Simulation summary

crystal & symmetry & system & functional & electronic density of states D(E_F) per atom of the conducting material [states/(eV atom)] \\
\hline
TaAs & I41md & free-standing 0.59 nm thick (001) film, 4 atomic layers, unlike faces with the top one Ta-terminated, with 8.4 O atoms/nm² adsorbed in an ordered layer on the top face & PBEsol on rescaled r²SCAN geometries & 0.345 \\